Formula	System	Theory	Remark	Result
P_Si at the (101) twin boundary in C54 TiSi<sub>2</sub>	on the Si site 2.1 Å from the boundary plane, 1 solute atom per 0.80 nm², a < b < c setting	r2SCAN meta-GGA	not checked against measurements	E<sub>seg</sub> vs. substitutional solute in bulk TiSi<sub>2</sub> (E<sub>seg</sub> < 0: segregation favored) 0.14 eV
W-for-Si substitutional defect at the coincidence heterointerface between C54 TiSi<sub>2</sub>(001) and Si-terminated 3C-SiC(111)	1 solute per 0.59 nm², 3:7 surface-cell coincidence, twist 10.7°, SiC strain 1.6% and 1%, axes set so that a < b < c	r2SCAN meta-GGA	not checked against measurements; an idealized interface, with no sites tried inside the SiC	solute binding energy at the most stable site relative to a substitutional site in bulk TiSi<sub>2</sub>, negative if bound -2.73 eV